Computed values

Al25Hf12.5O62.5 glass, tantalum incorporated on the hafnium site, average over sites | hybrid DFT (HSE06) (remark: this method failed its lab check; a learned potential made the glass) | donor level (0/1+) above Ev: 4.27 eV | donor level (0/1+) below Ec: 1.46 eV | acceptor level (1-/0) above Ev: 4.90 eV | acceptor level (1-/0) below Ec: 0.83 eV
amorphous Al85Mg9Hf6 oxide | r2SCAN+rVV10 (remark: a learned potential made the glass) | gravimetric density: 3.633 g/cm³ | tensile modulus: 146.147 GPa | cation coordination number (mean): 4.638 | mean bond length ⟨d⟩: 1.846 Å | formation energy: -3.236 eV per atom
non-crystalline Co82P18 | DFT (r2SCAN) (remark: a learned potential made the glass; this method failed its lab check) | phonon contribution to the thermal conductivity at 300 K: 0.90 W/mK
78.1SiO2·17.7ZrO2·4.2B2O3 glass | r2SCAN+rVV10 (remark: a learned potential made the glass; the cells have voids) | constant-volume specific heat (harmonic approximation, 100 K): 0.246 J/(g K) | constant-volume specific heat (harmonic approximation, 150 K): 0.378 J/(g K) | constant-volume specific heat (harmonic approximation, 200 K): 0.488 J/(g K) | constant-volume specific heat (harmonic approximation, 250 K): 0.580 J/(g K) | constant-volume specific heat (harmonic approximation, 300 K): 0.656 J/(g K) | constant-volume specific heat (harmonic approximation, 400 K): 0.772 J/(g K)
non-crystalline W76Ni24 | DFT (r2SCAN) (remark: a learned potential made the glass; some cells are partly ordered; this method failed its lab check) | total thermal conductivity λ at T = 600 K: 11.4 W/mK
non-crystalline Ta62Si38 | DFT (r2SCAN) (remark: a learned potential made the glass) | DC electrical resistivity at 300 K in the Kubo–Greenwood formalism: 195 uOhm cm
non-crystalline Zr54Ni21Cu17Si8 | DFT (r2SCAN) (remark: a learned potential made the glass) | constant-volume specific heat (harmonic approximation, 500 K): 0.327 J/(g K) | constant-volume specific heat (harmonic approximation, 600 K): 0.329 J/(g K)
Hf0.43Y0.36Al0.21O0.805N0.607 glass | r2SCAN+rVV10 (remark: a learned potential made the glass) | gravimetric density: 7.082 g/cm³ | tensile modulus: 141.523 GPa | cation coordination number (mean): 5.544 | mean bond length ⟨d⟩: 2.169 Å | formation energy: -2.773 eV per atom
Ge5Te55Se40 glass | r2SCAN+rVV10 (remark: a learned potential made the glass) | constant-volume specific heat (harmonic approximation, 100 K): 0.189 J/(g K) | constant-volume specific heat (harmonic approximation, 150 K): 0.211 J/(g K) | constant-volume specific heat (harmonic approximation, 200 K): 0.221 J/(g K) | constant-volume specific heat (harmonic approximation, 250 K): 0.227 J/(g K) | constant-volume specific heat (harmonic approximation, 300 K): 0.230 J/(g K) | constant-volume specific heat (harmonic approximation, 400 K): 0.233 J/(g K)
amorphous Ta58Bi19Ti16Ba7 oxide | r2SCAN+rVV10 (remark: a learned potential made the glass; this method failed its lab check; its conductivities tend to be low) | κAF at 300 K: 0.647 W/mK | thermal diffusivity (300 K): 0.294 mm²/s
59SiO2·10.2Al2O3·10.2B2O3·20.5MgO glass | r2SCAN+rVV10 (remark: a learned potential made the glass) | constant-volume specific heat (harmonic approximation, 500 K): 1.03 J/(g K) | constant-volume specific heat (harmonic approximation, 600 K): 1.09 J/(g K)
Si0.66Al0.34O1.073N0.505 glass | hybrid DFT (HSE06) (remark: a learned potential made the glass) | calculated band gap Eg including band-tail states: 4.647 eV
Ga7Sb17Se76 glass | r2SCAN+rVV10 (remark: a learned potential made the glass; this method failed its lab check; its conductivities tend to be low) | κAF(600 K): 0.149 W/mK
87.6SiO2·12.4Al2O3 glass | r2SCAN with HSE06's shift (remark: a learned potential made the glass) | calculated Eg (Tauc): 6.899 eV | RI at 633 nm: 1.499
amorphous Al54Hf25La21 oxide | r2SCAN+rVV10 (remark: a learned potential made the glass) | specific mass: 5.77 g/cm³
73.4SiO2·15.2Al2O3·11.4Y2O3 glass | DFT (r2SCAN) (remark: a learned potential made the glass) | formation energy: -3.103 eV per atom